Calculated properties

* 4H-SiC, C-site Pd (PdC), polytype 4H, site C_h, defect charge q = 0, directional avg.: HSE06 (partly with r2SCAN force constants) + T-matrix and Boltzmann transport (remark: the same calculation in r2SCAN missed its lab check; from a small supercell, whose images affect the defect strongly) lattice thermal conductivity at 300 K for a defect concentration of 1 × 10¹⁷ cm⁻³ 465 W/m·K, 300 K lattice thermal conductivity at a defect density of 1E18 cm-3 427 W/m·K, lattice thermal conductivity (LTC) with 1 × 10^19 defects/cm^3 at T = 300 K 310 W/m·K, lattice thermal conductivity at 300 K for a defect concentration of 1 × 10²⁰ cm⁻³ 140 W/m·K
* ZnInGaO₄ (R3m), Zn-site vanadium, ordered cell, q = +1, 2 unpaired spins, no phonon-electron scattering, n_def = 1e20 cm⁻³, isotropic average: r2SCAN + T-matrix and Boltzmann transport (remark: this method missed its lab check on dopants that give free carriers; leaves out scattering by the defect's spin or reorientation; the real, disordered material conducts heat much less well) κ_L (300 K, defect mass perturbation only) 23.7 W/m·K